Computed values

compound	space group	functional	remark	energy of mixing from ZnIn2Te4 and ZnGa2Te4 in the I-4 structure [meV/atom]
ordered ZnIn1.5Ga0.5Te4	C2	HSEsol	doubtful: it includes the strain energy of another functional's geometry	4.580
ZnInGaTe4	I-4	r2SCAN+D3(BJ)	doubtful: it includes the strain energy of another functional's geometry	2.955